Computed values

Si(100) p(2×2) with buckled dimers and no adsorbates, reaction ZrCp(NMe2)3 → Zr(C5H5)(NMe2)2* + NMe2* (dissociative adsorption), slab area 1.18 nm² per cell
functional: r2SCAN+rVV10
product-state change in the outward cell dipole, referenced to the surface before the step: 0.94 e Å

wurtzite AlN, Os(Al), charge -1, spin 1, about C3v symmetry, nucleus: Al with 4 N at 1.88 to 1.90 Å, 5.42 Å from the atom with the most spin, mean of 3 alike
functional: HSE06
remark: the isotropic part lacks core polarization
isotropic component of the aluminum-27 hyperfine interaction: 1.87 MHz
b(²⁷Al) = (A∥ − A_iso)/2: 0.19 MHz

Ta3B4 (Immm), (011) top surface, current in that plane and perpendicular to [100], single crystal with fully diffuse surfaces
functional: r2SCAN + a Boltzmann size-effect model
remark: not checked against measurements; its bulk resistivity comes from a calculation that missed its lab check
ρ(295 K) of a square wire, w = h = 5 nm: 35.8 μΩ cm
ρ(295 K) of a square wire, w = h = 10 nm: 23.3 μΩ cm
ρ(295 K) of a square wire, w = h = 20 nm: 17.0 μΩ cm

B-Nb2O5 (C2/c), Pt(Nb)
functional: r2SCAN with HSE06 band edges
remark: spin-orbit coupling matters here, and is left out; less sure for a partly filled d or f shell; the host's gap is unsure
ε(2+/+) − Ev: 1.01 eV
Ec − ε(2+/+): 3.05 eV
ε(+/0) − Ev: 1.30 eV
Ec − ε(+/0): 2.76 eV
ε(0/-) − Ev: 1.61 eV
Ec − ε(0/-): 2.45 eV

trigonal YOF, Se(F), under the most favourable growth conditions for the dopant, Δμ_Se = 0 eV and Δμ_F = -4.08 eV relative to the elemental phases
functional: r2SCAN with HSE06 band edges
remark: not checked against measurements
E_form at the VBM (q = +2): 0.38 eV
E_form at the VBM (q = +1): 2.02 eV
E_form at the VBM (q = 0): 4.66 eV
E_form at the VBM (q = -1): 7.13 eV
defect formation energy at mid-gap: 3.81 eV

Si2N2O (Cmc21), B(Si), charge +1, C1 symmetry, local vibrational mode: the 2nd highest of 3, mostly of atoms other than the defect's B, in a phonon gap
functional: PBEsol at r2SCAN's lattice
remark: its lab check passed, but had no case like this
harmonic vibrational wavenumber: 847 cm-1

NO(ads) on RuAl(110), mixed Al–Ru termination, cell cross-section 1.01 nm^2
functional: rev-vdW-DF2
surface work function at 7.9 adsorbates/nm²: 5.33 eV
q_Bader per adsorbate (average, 7.9 nm⁻²): -0.33 e
surface work function at 8.9 adsorbates/nm²: 5.41 eV
q_Bader per adsorbate (average, 8.9 nm⁻²): -0.37 e
surface work function at 11.8 adsorbates/nm²: 6.14 eV
q_Bader per adsorbate (average, 11.8 nm⁻²): -0.55 e

reaction Ti(N(CH3)2)2(Cp)* → Ti(N(CH3)2)2* + (Cp)* on Si/Ti-terminated C54-TiSi2(131) (axes a < b < c)
functional: harmonic transition-state theory on r2SCAN+rVV10//rev-vdW-DF2
remark: the same calculation in rev-vdW-DF2 missed its lab check on barriers
log10 k_fwd (s⁻¹) at 200 °C: -6.9
log10 k_fwd (s⁻¹) at 300 °C: -3.3
log10 k_fwd (s⁻¹) at 400 °C: -0.8
base-10 logarithm of the per-site reverse rate constant in s⁻¹ at 300 °C and unit coverages: -11.3